Computed values

Within RPBE, intergranular diffusion of In along the Σ5 (210)[001] symmetrical tilt boundary in fcc Rh (remark: the same calculation in r2SCAN missed its lab check) is found to have an Em of the substitutional In–Rh vacancy pair along [001] of 1.74 eV, an Em of the substitutional In–Rh vacancy pair along [12̄0] of 1.98 eV, a migration activation energy Em of interstitial(cy) In parallel to [001] of 1.46 eV and a migration activation energy Em of interstitial(cy) In parallel to [12̄0] of 1.97 eV.